DFT results

With transition-state theory on HSE06-D3(BJ)//r2SCAN+rVV10, we obtain for dicarbonyl(methylcyclopentadienyl)(nitrosyl)molybdenum adsorbed on amorphous Al2O3 with 7.2 OH/nm² (in-plane cell area 1.11 nm², pressure of the gas 10 Pa) (remark: not checked against measurements; one patch of a glass that a learned potential made; the slab has a lower form) a log10 of the equilibrium fractional coverage by the intact molecule, ignoring reactions (250 °C) of -3.9.

With scalar-relativistic r2SCAN, we obtain for a neutral In atom interacting with a neutral Pt atom in vacuum (μ < 0 if Pt is δ−, lowest-energy electronic solution found) a dipole moment (1.5 Å apart) of -0.94 D, a dipole moment (1.6 Å apart) of -1.07 D, a dipole moment (1.8 Å apart) of -1.23 D, a dipole moment (2 Å apart) of -1.34 D and a dipole moment (2.2 Å apart) of -1.35 D.

Calculations on SiH3(ads) → SiH2(ads) + H(ads) on Ni-terminated δ-Ni2Si(100) (axes b < a < c) with harmonic transition-state theory on RPBE//rev-vdW-DF2 yield a log10 of the forward rate constant in s⁻¹ (200 °C) of 9.9, a log10 of the forward rate constant in s⁻¹ (300 °C) of 10.5, a log10 of the forward rate constant in s⁻¹ (400 °C) of 11.0 and a log10 of the backward rate constant in s⁻¹ (300 °C, per site at unit coverages) of 12.8.

With RPA@PBEsol//r2SCAN+rVV10, we obtain for acetylacetone (enol) adsorbed on Si(100)-(2×1), with one Cl on each dimer atom (adsorbed without dissociation, 0.85/nm²) (remark: not checked against measurements) an adsorption energy (negative if bound) of -0.32 eV.

With RPBE//PBE0-D3(BJ), we obtain for the gas-phase reaction cyclo[CH2CH2CH2CH2CH2CH2CHCH] → cyclo[CH2CH2CH2CH2CH2CHCHCH] + H (remark: not checked against measurements) a reaction enthalpy at 298 K of 312.4 kJ/mol.

With r2SCAN+rVV10, we obtain for a slab model of the orthorhombic Pca21 ZrO2 (001) surface (free-standing, 2 cation layers) (2 H2O added per 27 Å² cell on each of the two surfaces, polar c axis, (+) and (−) faces those of the as-cut slab) (remark: not checked against measurements) an energy of the crystal that it was cut from relative to the bulk monoclinic (P21/c) phase of 34.8 meV per cation.

With ωB97M-V//r2SCAN+rVV10, we obtain for HNMe2 adsorbed on AlN(0001), with NH2 on three in four of the top Al atoms and NH3 on the rest (adsorbed without dissociation, 1.00/nm²) (remark: not checked against measurements; the slab has an unscreened polarization field) an adsorption energy (negative if bound) of -0.49 eV.

With LDA, we obtain for wurtzite Al0.67Sc0.33N with B on 16.7% of the cation sites ((0001) film at -3% biaxial strain, one quasi-random Al24Sc16B8N48 cell) (remark: not checked against measurements) a lattice constant a of 3.103 Å and a lattice constant c of 4.941 Å.

With PBEsol on rescaled r2SCAN geometries, we obtain for a free-standing 1.77 nm thick (100) film of CoSi2 (Fm-3m) (13 atomic layers, both faces Si-terminated, 300 K, current along [011]) (remark: not checked against measurements) a ballistic conductance per width of 19.5 G₀/nm, a ballistic conductance per cross-sectional area of 0.852 ×10¹⁵ S/m², a ratio to the bulk's ballistic conductance per area of 1.06 and a ratio to the bulk's conductivity (at the same constant relaxation time) of 0.930.

Calculations on the reaction Mo(PhEt)2 → Mo(PhEt)* + PhEt* (Mo(PhEt)2 = bis(ethylbenzene)molybdenum) at a full inhibitor layer of trimethoxy(propyl)silane (bound by Si(nPr)(OMe)3 → SiC5H13O2* + CH3O*; 1.7 per nm²), less one molecule per cell, on bare TiN(100) slab (in-plane cell area 1.78 nm², pressure of the gas 10 Pa) with transition-state theory on rev-vdW-DF2//r2SCAN+rVV10 (remark: not checked against measurements; a spectator ligand has slipped on or left its metal; an unconfirmed saddle; its electronic state is in doubt; with estimated vibrations) yield a log10 of the rate constant of the reaction from the adsorbed state in s⁻¹ (250 °C) of -6.7.

With transition-state theory on r2SCAN+rVV10, we obtain for the reaction O-H* + MoOF4 → O-MoOF3* + HF on amorphous SiO2 with 4.1 OH/nm² (in-plane cell area 1.45 nm², pressure of the gas 10 Pa) (remark: this method missed its lab check on sticking probabilities; one patch of a glass that a learned potential made; the slab has a lower form) a log10 of the net rate per site in s⁻¹, ignoring competing reactions (150 °C) of 4.3, a log10 of the net rate per site in s⁻¹, ignoring competing reactions (250 °C) of 4.2, a log10 of the net rate per site in s⁻¹, ignoring competing reactions (350 °C) of 3.9 and a log10 of the net rate per site in s⁻¹, ignoring competing reactions (450 °C) of 3.4.

Calculations on the reaction cyclo[C(CHC)CCHCHCH]* → CCHCHCHCCHC* on Rh(211) with harmonic transition-state theory on RPBE//rev-vdW-DF2 yield a log10 of the forward rate constant in s⁻¹ (200 °C) of 3.5, a log10 of the forward rate constant in s⁻¹ (300 °C) of 5.2, a log10 of the forward rate constant in s⁻¹ (400 °C) of 6.4 and a log10 of the backward rate constant in s⁻¹ (300 °C) of 2.4.